Computed values

hybrid DFT (HSE06) predicts that Al2PtCo2La (space group Cccm) has a computed band gap of 0.00 eV.
hybrid DFT (HSE06) predicts that TaNi5 (space group P-62m) (-1.5% uniaxial strain along [0001]) has a computed band gap of 0.00 eV.
QSGW predicts that SnSiO4 (space group Cmmm) has a computed band gap of 5.61 eV.
hybrid DFT (HSE06) predicts that Al2BAs3 (space group I-4m2) has a computed band gap of 1.53 eV.
In experiments on unstrained SnS2 (hexagonal, P-3m1), the band gap is 2.3 eV. RS-DDH predicts that stannic sulfide (space group Fd-3m) (-1.2% uniaxial deformation along [001]) has a computed band gap of 2.26 eV.
r2SCANh predicts that ilmenite-type zinc metasilicate has a computed band gap of 5.69 eV.
DD-RSH-CAM gives lead(II) zirconate (space group P21/m) (at 12 GPa) a computed band gap of 4.21 eV.
hybrid DFT (HSE06) predicts that SrBa3O4 (space group Cmmm) has a computed band gap of 3.39 eV.
As measured, Ti0.25Zr0.75 (alloy, α (hcp), P63/mmc) has a band gap of 0 eV (a metal, no gap). N12-SX predicts that Zr3Ti (space group Pm-3m) has a computed band gap of 0.00 eV.
GW (G0W0 from r2SCAN) predicts that V4I5Br3 (space group Cm) (remark: not the ground state) has a computed band gap of 3.27 eV.
hybrid DFT (HSE06) predicts that Pb3Sn3S4Se2 (space group P3m1) (+2% uniaxial strain along [0001]) has a computed band gap of 0.56 eV.
Experiment gives TaGe1.5Si0.5 (alloy) a band gap of 0 eV (metallic, no gap). hybrid DFT (HSE06) gives Ta2SiGe3 (space group Cm) a computed band gap of 0.00 eV.